Calculated properties

TaWGe2Si2(010) (space group Amm2), 4.6 Å film by DFT (PBE) => mean density of states in a window of roughly ±0.2 eV centred on E_F 0.848 states/eV per atom
Ge5Si2C (space group P3m1), neutral missing Ge atom (site 3 of 5), 32-atom cell by DFT (PBE) => mean density of states in a window of roughly ±0.4 eV centred on E_F 0.187 states/eV per atom
CaGaN (space group P4/nmm), Zr substituting for Ca, 1 in 8 by DFT (PBE) (remark: doubtful) => substitutional energy -1.69 eV
PtTe(10-10) (space group P63/mmc), 7.3 Å film by r2SCAN meta-GGA (remark: doubtful: it includes the strain energy of another functional's geometry) => surface energy per unit area 0.31 J/m2
SrCdF4 (space group P4/mmm) by vdW-DF => mean atomic volume 16.0 Å3/atom
ordered Mg0.5Hg0.5S (space group P4/mmm) by r2SCAN meta-GGA => mean density of states in a window of roughly ±0.2 eV centred on E_F 0.189 states/eV per atom, ⟨v_F⟩ 5.128 10⁵ m/s
HfTaSi2(11-20) (space group R-3m), 7.3 Å film by DFT (PBEsol) => mean density of states in a window of roughly ±0.2 eV centred on E_F 0.539 states/eV per atom
ordered Mg0.75Zn0.25O (space group C2/m) by HSE06@PBE => calculated VBM–CBM gap 5.14 eV
ordered Mg0.75Cd0.25(111) (space group Pm-3m), 12.7 Å film by DFT (PBEsol) => workfunction 3.91 eV
ordered In0.2Al0.8Sb (space group R3m) by revPBE (remark: doubtful: it includes the strain energy of another functional's geometry) => E_form -0.18 eV atom⁻¹
HfSiSe (space group P4/nmm), (100) surface, 5.4 Å film by revTPSS => workfunction 4.47 eV
NbMoSe4 (space group Pmma), 2D sheet, 4 layers by PBE+D3(BJ) (remark: doubtful: the cell may not be fully relaxed) => cleavage energy 0.65 J/m2
kesterite Cu2ZnSnS4, neutral interstitial Sn, 32-atom cell, from the pure elements by PET-MAD-S 1.6 (machine-learned potential) => defect formation energy 2.73 eV
Al3Sb2As (space group P3m1), (11-20) surface, 4.3 Å film by HSE06@PBE => calculated lowest direct band-gap energy E_dir 2.319 eV
L12 TaCo3 (space group Pm-3m), (111) surface, 8.3 Å film by WC => workfunction 4.68 eV
K2NiF4-type Rb2CdCl4(100), 13.0 Å film by HSE06 hybrid DFT => calculated lowest direct band-gap energy E_dir 4.810 eV